Computed values

Compound & Space group & Theory & Nearest neighbours (C–H) [Å] & Nearest neighbours (C–F) [Å] & Nearest neighbours (C–C) [Å] & Nearest neighbours (C–O) [Å] & Nearest neighbours (C–Br) [Å] \\
\hline
C12H8BrFO & Cc & r2SCAN+rVV10 & 1.08 & 1.36 & 1.38 & 1.38 & 1.90 \\